{"compound": "(0001)-oriented β-Si3N4 with surface concentrations of 6.0 × 10¹⁴ NH2/cm² and 6.0 × 10¹⁴ NH/cm²", "system": "surface N atom (bonded to 2 H, and to C of the adsorbate; 1.8 Å above the adsorbate-free surface's top heavy atom) beside reacted HCHO (turned into CH4NO (with NH2 from the slab, on Si)), θ = 0.67 nm⁻²", "method": "r²SCAN+rVV10", "remark": "other products may be lower", "length of the shortest nitrogen–hydrogen bond [angstrom]": 1.01, "maximum bond distance r_max(N–H) [angstrom]": 1.02, "length of the N-C bond to the adsorbed species [angstrom]": 1.43}